Simulation summary

1. alpha-Si3N4 (P31c), Ce on Si's site, on the 6c site with 4 N neighbours at a mean 1.74 Å, in the growth that favours it most, with chemical potentials relative to the elements of -3.1 eV for Ce and -1.6 eV for Si: r2SCAN with HSE06 band edges (remark: not converged with the cell's size; an unsure finite-size correction; not checked against measurements) formation energy with Fermi level at valence band top (charge -3) 19.02 eV, formation energy with Fermi level at valence band top (charge -4) 25.61 eV
2. zinc(II) oxide, Mgᵢ, dopant-favourable growth limit, μ_Mg − μ_Mg(elemental) = -2.66 eV: r2SCAN with HSE06 band edges + a hydrogenic model with r2SCAN's band mass (remark: a lower state may be missing; not checked against measurements) formation energy with Fermi level at valence band top (charge +1) 0.63 eV, formation energy with Fermi level at valence band top (charge 0) 3.14 eV
3. wurtzite cadmium(II) sulfide, Nᵢ, dopant-favourable growth limit, μ_N − μ_N(elemental) = -1.03 eV: r2SCAN+rVV10 with HSE06 band edges (remark: a lower state may be missing; not checked against measurements) formation energy with Fermi level at valence band top (charge +2) 3.25 eV, formation energy with Fermi level at valence band top (charge +1) 3.13 eV, formation energy with Fermi level at valence band top (charge 0) 4.49 eV, formation energy with Fermi level at valence band top (charge -1) 6.52 eV, formation energy with Fermi level in mid gap 4.24 eV
4. beta-Ga2O3 (C2/m), Ba on Ga's site, on the 4i site with 4 O neighbours at a mean 1.85 Å, in the growth that favours it most, with chemical potentials relative to the elements of -5.81 eV for Ba and -3.57 eV for Ga: r2SCAN with HSE06 band edges + a polaron self-interaction correction (remark: not converged with the cell's size; not checked against measurements) formation energy with Fermi level at valence band top (charge 0) 5.78 eV
5. rhombohedral Sb2Te3 (R-3m), Ge on Sb's site, in the growth that favours it most, with chemical potentials relative to the elements of 0 eV for Ge and -0.14 eV for Sb: r2SCAN+rVV10 with HSE06 band edges (remark: an unsure finite-size correction; not checked against measurements) formation energy with Fermi level at valence band top (charge -1) 0.10 eV, formation energy with Fermi level in mid gap -0.12 eV
6. 4H-SiC (P63mc), Sr on C's site, on the 2a site with 4 Si neighbours at a mean 1.89 Å, in the growth that favours it most, with chemical potentials relative to the elements of -0.88 eV for Sr and -0.41 eV for C: r2SCAN with HSE06 band edges (remark: not converged with the cell's size; an unsure finite-size correction; not checked against measurements) formation energy with Fermi level at valence band top (charge +6) 6.17 eV, formation energy with Fermi level at valence band top (charge +4) 5.92 eV, formation energy with Fermi level at valence band top (charge +3) 6.53 eV, formation energy with Fermi level in mid gap 11.23 eV
7. cubic yttrium(III) oxide, Arᵢ, μi = μi(pure element) for every species: DFT-HSE06 (remark: a lower state may be missing; the guest may have taken a host atom's site; not checked against measurements) formation energy with Fermi level at valence band top (charge +2) 2.31 eV
8. gallium(III) nitride, Ca_Ga, at the chemical-potential limit giving the lowest formation energy, Δμ(Ca) = -1.25 eV, Δμ(Ga) = -0.27 eV (elemental references): r2SCAN with HSE06 band edges (remark: not converged with the cell's size; not checked against measurements) formation energy with Fermi level at valence band top (charge -1) 3.84 eV, formation energy with Fermi level in mid gap 2.23 eV
9. monoclinic ZrO2 (P21/c), interstitial Mg, in the growth that favours it most, with chemical potentials relative to the elements of -0.53 eV for Mg: r2SCAN with HSE06 band edges + a polaron self-interaction correction (remark: a lower state may be missing; not checked against measurements) formation energy with Fermi level at valence band top (charge +1) -1.23 eV
10. ordered In₀.₇₅Al₀.₂₅As (P-43m), W_Al, ordered alloy, at the chemical-potential limit that minimizes the defect formation energy, μ_W = 0 eV and μ_Al = -1.03 eV referenced to the elements: r2SCAN+rVV10 with HSE06 band edges (remark: not checked against measurements) formation energy with Fermi level at valence band top (charge +2) 1.72 eV, formation energy with Fermi level at valence band top (charge +1) 1.74 eV, formation energy with Fermi level in mid gap 2.26 eV
11. inverse spinel O₄SnZn₂ (P4₁22), zinc-site boron, 4a site, 6-fold coordinated by O, average neighbour distance 2.13 Å, at the chemical potentials giving the lowest formation energy, μ_B = -2.44 eV and μ_Zn = -0.48 eV referenced to the elements: r2SCAN with HSE06 band edges (remark: not checked against measurements) formation energy with Fermi level at valence band top (charge +1) -1.25 eV, formation energy with Fermi level in mid gap 0.38 eV
12. 2H-tungsten(IV) selenide, Bi_Se, at the chemical-potential limit giving the lowest formation energy, Δμ(Bi) = 0 eV, Δμ(Se) = -0.92 eV (elemental references): r2SCAN+rVV10 with HSE06 band edges (remark: not checked against measurements) formation energy with Fermi level at valence band top (charge 0) 1.79 eV, formation energy with Fermi level at valence band top (charge -1) 2.11 eV, formation energy with Fermi level in mid gap 1.36 eV
13. cubic indium sesquioxide, Niᵢ, dopant-favourable growth limit, μ_Ni − μ_Ni(elemental) = 0 eV: r2SCAN with HSE06 band edges (remark: a lower state may be missing; an unsure finite-size correction; not checked against measurements) formation energy with Fermi level at valence band top (charge +4) -3.18 eV, formation energy with Fermi level at valence band top (charge +3) -3.00 eV
14. tetragonal BaTiO3 (P4mm), Mg on Ti's site, in the growth that favours it most, with chemical potentials relative to the elements of -4.85 eV for Mg and -8.88 eV for Ti: r2SCAN with HSE06 band edges (remark: the perfect host is probably unstable at 0 K; not checked against measurements) formation energy with Fermi level at valence band top (charge 0) 2.56 eV, formation energy with Fermi level at valence band top (charge -2) 3.09 eV, formation energy with Fermi level in mid gap -0.22 eV
15. tungstenite (tungsten disulphide) (P6₃/mmc), Oᵢ, dopant-favourable growth limit, μ_O − μ_O(elemental) = -2.2 eV: r2SCAN+rVV10 with HSE06 band edges (remark: a lower state may be missing; not checked against measurements) formation energy with Fermi level at valence band top (charge 0) 2.15 eV, formation energy with Fermi level in mid gap 2.15 eV
16. HfZrO4 (P-1), Zn on Zr's site, an ordered alloy, in the growth that favours it most, with chemical potentials relative to the elements of -2.18 eV for Zn and -9.04 eV for Zr: r2SCAN with HSE06 band edges + a polaron self-interaction correction (remark: not checked against measurements) formation energy with Fermi level at valence band top (charge -1) 4.91 eV